compound	symmetry	system	method	density of states within about 0.4 eV of the Fermi level [states/eV per atom]
CGe₃Sn₂	P3m1	-	LAK	0.091
AlGa₂La₄	R-3m	Sn incorporated on the Ga sublattice (Sn_Ga), 1 of 8 replaced	BLYP	0.985